Computed values

[DFT-r2SCAN] Se substituting for Cu at the Σ5 (310)[001] symmetric tilt grain boundary in fcc Cu, one Se atom per 0.20 nm² of boundary, pulled along its normal at 0 K with the lateral lattice held, 40-site bicrystal 3.6 Å across at its narrowest with boundaries 12 Å apart: mean lateral stress (at the highest normal stress, tension positive) = 6.9 GPa, shear stress on the boundary plane (at the highest normal stress) = 1.0 GPa